Simulation summary

CmCl3 (P63/m), (10-10)-oriented surface, 19.1 Å thin film; r2SCAN meta-GGA; largest on-site spin moment 6.777 μB
Hf2TiSi2 (P4/mbm), neutral Va_Ti center, 30-atom supercell, elemental reference states; GGA-PBEsol; defect formation energy 3.23 eV
BaPt4Si4, (100) surface slab, slab thickness of about 13 Å, surface indexed in the ordered cell; HISS+SOC; computed band gap Eg 0.00 eV
ZrAgAl (Cmcm); HSE06 hybrid DFT; N(E) within ~0.2 eV of EF 0.362 states/eV per atom